Simulation summary

r2SCAN+rVV10 predicts that the reaction O-W(NtBu)2(NMe2)* + NH2 → O-W(NtBu)2(NMeCH2)* + NH3 (hydrogen abstraction by a radical; following O-H* + W(NtBu)2(NMe2)2 → O-W(NtBu)2(NMe2)* + HNMe2; the grafted W is bonded to one O of the surface) on α-cristobalite SiO2(101) at a hydroxyl coverage of 4.9 nm⁻² (one OH per silanol Si) (1.63 nm² cell) has a zero-point correction to the barrier height measured from the adsorbed reactants of -0.06 eV, a ΔZPE (separated reactants → transition state) of -0.02 eV and a ΔZPE (separated reactants → separated products) of 0.05 eV.